According to harmonic transition-state theory on RPBE//rev-vdW-DF2, the reaction Ni(Cp)* → Ni* + (Cp)* on Al/Ni-terminated NiAl(110) precovered with 2.4 Ni(Cp) per nm² (1.64 nm² cell) (remark: the barrier may be too high, as the path starts above the reactants' lowest state; the saddle has no imaginary mode on a rigid slab; a lower path may have been missed; DFT didn't follow the whole path) has a decadic logarithm of the forward rate coefficient in s⁻¹ at 200 °C of -0.4, a decadic logarithm of the forward rate coefficient in s⁻¹ at 300 °C of 1.9, a decadic logarithm of the forward rate coefficient in s⁻¹ at 400 °C of 3.6 and a log10 kb (s⁻¹ per site, unit coverages) at 300 °C of 11.0.
At the HISS level, interstitial H in amorphous In-Zn-O with an In/Zn atomic ratio of 1/1 (mean over sites, Fermi level at the conduction band minimum, against ½H2) (remark: a learned potential made the glass; not checked against measurements; some of its traps are shallow in r2SCAN, and may ionise in a larger cell) shows a formation energy in charge state -1 of 0.55 eV and an E_form at charge -1 (only hydride sites included at charge -1) of 0.99 eV.
At the PBEsol on rescaled r2SCAN geometries level, a freestanding 3.06 nm thick membrane with (111) surface orientation, made of TiN in No. 225 (25 atomic layers, both faces Ti-terminated, 300 K, current along [10-1]) (remark: not checked against measurements) shows a ballistic conductance per unit width at E − EF = -0.2 eV of 27.2 G₀/nm, a ballistic conductance per unit width at E − EF = -0.1 eV of 27.4 G₀/nm, a ballistic conductance per unit width at E − EF = +0.1 eV of 29.7 G₀/nm and a ballistic conductance per unit width at E − EF = +0.2 eV of 31.7 G₀/nm.
According to rev-vdW-DF2, the reaction Rh(acac)3* + H* → Rh(acac)2* + Hacac* on Rh(211) (Hacac: acetylacetone (enol), acac: acetylacetonate) (remark: this method missed its lab check; the saddle is only one stage's, and another may be higher; DFT didn't follow the whole path) has an Ea relative to separately adsorbed reactants of 1.52 eV.
According to PBE0-D3(BJ)//ωB97X-D3(BJ), the gas-phase dissociative ionization e⁻ + Si(O)MeCl → SiOCl + CH3⁺ + 2 e⁻ (remark: not checked against measurements) has a thermodynamic threshold energy at 0 K of 13.56 eV.
At the PBEsol ΔSCF on r2SCAN+rVV10 geometries level, a Si atom (in Cl2HSi; bonded to H and 2 Cl, and to O of the surface) of reacted SiHCl3 (split into Cl2H2OSi (with OH from the slab, with no bond to the surface) and Cl (on Si)) on Si(100)(2×1) with 0.5 ML OH and 0.5 ML H paired on each dimer, with OH confined to one side of the row (coverage 0.85 per nm²) (remark: its lab check passed, but had no case like this; other products may be lower) shows a Si 2p3/2 BE (vs. E_vac of the adsorbate-free surface, one-point calibration to experiment) of 107.18 eV and a ΔBE(Si 2p3/2) vs. the substrate peak of 3.47 eV.
At the HSE06 level, the copper-carbon pair (Cu_i–C_Si) in α-quartz SiO2 (in its lowest form at each charge) (remark: the supercell may bias an open shell's anisotropy; it may have changed its form; not checked against measurements) shows a defect level E(+1/0) − Ev, (001) biaxial strain of +2% of 3.951 eV.
According to optB88-vdW//rev-vdW-DF2, N(CH3)2 adsorbed on Al-terminated Al3Ti(110) (remark: the same calculation in rev-vdW-DF2 missed its lab check) has an energy of formation from CH4(g), NH3(g) and H2(g) of 0.66 eV.
According to RPBE//rev-vdW-DF2, COH* → CO* + H* on Ni(111) (remark: not checked against measurements) has an energy of reaction with all species adsorbed separately of -1.00 eV.
According to HSE06-D3(BJ)//r2SCAN+rVV10, the reaction Hf(CH3COO)2* + CH3COOH(g) → Hf(CH3COO)3* + H* (on O) at a top Hf atom (originally bonded to 6 O) on clean monoclinic HfO2(-111) surface (1.31 nm² cell) (remark: not checked against measurements; a state may be metastable) has a ΔE of ligand uptake of -1.88 eV.
At the scalar-relativistic r2SCAN level, an isolated P⁰–Cd⁰ atom pair (lowest electronic state found, positive if the Cd end is positive) shows a μ at 0.25 Å separation of -1.46 D, a μ at 0.3 Å separation of -0.36 D, a μ at 0.35 Å separation of -1.43 D, a μ at 0.4 Å separation of -1.39 D, a μ at 0.45 Å separation of -1.30 D and a μ at 0.5 Å separation of -0.36 D.
According to RPBE on r2SCAN+rVV10 geometries, one Y atom on free-standing monolayer 1H-MoS2 with O in place of both S atoms of one column (remark: the same calculation in r2SCAN+rVV10 missed its lab check) has an adsorption energy at the most stable site, relative to the isolated atom (positive = bound) of 2.81 eV, a transition-state energy relative to the isolated atom, for passage through the sheet of 1.61 eV, an energy at the most stable site relative to an adatom on the pristine sheet of -1.02 eV and an energy of the penetration transition state referenced to the adatom on the pristine sheet of 3.41 eV.
At the LAK + Boltzmann transport with a constant relaxation time level, Bi3Sr in No. 221 (r2SCAN structure) (remark: the same calculation in r2SCAN missed its lab check on Hall coefficients for a constant mean free path; without dispersion, so weakly bound layers or chains may lie too far apart) shows an ordinary low-field Hall coefficient RH at 295 K (negative for electrons) of 1.04 ×10⁻¹⁰ m³/C.
According to transition-state theory on ωB97M-V//r2SCAN+rVV10, the etch step *AlF3 + HCl(g) → *AlF3-Cl + H (on 1 O) (HCl splitting its H-Cl bond) on fluorinated α-Al2O3(0001), with 15.3 bridging F per nm² (1.37 nm² cell) (remark: not checked against measurements; a lower path may exist; a surface atom is also pulled from its site) has a log10 of the gas-surface reaction rate per open site in s⁻¹ at 1 Torr and 25 °C, gas phase as the initial state of -73.3, a log10 of the gas-surface reaction rate per open site in s⁻¹ at 1 Torr and 250 °C, gas phase as the initial state of -40.6, a log10 of the gas-surface reaction rate per open site in s⁻¹ at 1 Torr and 600 °C, gas phase as the initial state of -23.2 and a lg(k/s⁻¹) at 25 °C, reactant already adsorbed of -66.8.
According to HSE06 on r2SCAN geometries, a Ga atom (bonded to 5 O; 3.87 Å from the defect) at an O vacancy (charge +2; the missing O was bonded to 3 In and 1 Zn; nearest metals In at 2.3 Å, In at 2.4 Å, In at 2.4 Å, Zn at 2.7 Å and Ga at 3.6 Å) in amorphous In-Ga-Zn-O (In:Ga:Zn = 4:1:1) (remark: such values missed their lab check; a learned potential made the glass; includes a lasting rearrangement of the glass) has a ⁷¹Ga quadrupole coupling C_Q (eQV_zz/h) of -12.2 MHz.
At the HSE06 level, a molybdenum interstitial defect (Mo_i) in m-HfO2 (net spin 2 μB at charge +4 and 1 μB at charge +3) (remark: the spin is unsure; an unsure charge correction; such energies were too low in their lab check) shows a vertical optical emission energy, conduction band to defect, charge +4 before capture of 2.95 eV and a vertical photoionization energy for electron emission from charge state +3 of 4.64 eV.